First-principles data

Formula	Symmetry	Case	Theory	Result
HfSnSSe3	P3m1, #156	+3% biaxial strain in the (0001) plane	PBE	theoretical smallest direct gap 1.115 eV
SrMgGe	F-43m	-	PBE	average electron effective mass 0.09 m_0